Crystal	Space group	System	Method	Remark	Energy of substitution [eV]
N3Nb2Ta	No. 8	S_N defect (next to 3 Nb and 3 Ta), 1/18 substitution	PBEsol	-	2.34
ordered Ge0.4Si0.6	No. 12	In_Ge defect (next to 3 Ge and 1 Si), 1/12 substitution	rev-vdW-DF2	doubtful: it includes the strain energy of another functional's geometry	0.95
NiSi2	No. 225	Co_Ni defect, 1/16 substitution	AM05	doubtful: it includes the strain energy of another functional's geometry	-0.71
AgSe2Sn	No. 166	S_Se defect, 1/14 substitution	PBE	-	0.09
wurtzite AlN	P63mc	Sn substituting for Al, 1 in 24	PBEsol	-	5.46
AlFeLa2O6	No. 148	Ni_Fe defect, 1/4 substitution	PW91	doubtful: it includes the strain energy of another functional's geometry	0.67
ordered Hf0.5Ti0.5O2	No. 8	Pd_Ti defect (6-fold site), 1/8 substitution	MACE-MPA-0+D3(BJ) (machine-learned potential)	-	9.09
MnBi2Se2Te2	P1	S substituting for Se (next to 3 Bi), 1 in 8	r2SCAN+rVV10	doubtful: it includes the strain energy of another functional's geometry	-0.05
ZrTi3Si8	Amm2	As substituting for Si (next to 2 Si, 4 Ti and 2 Zr), 1 in 24	r2SCAN	-	0.30
scheelite-type GeHfO4	-	N_O defect, 1/16 substitution	PBEsol	-	4.82
delta-WN	P-6m2	Ta substituting for W, 1 in 18	AM05	doubtful: it includes the strain energy of another functional's geometry	-2.12
Al4As2PSb	No. 160	Te_Sb defect, 1/4 substitution	PBEsol	-	0.02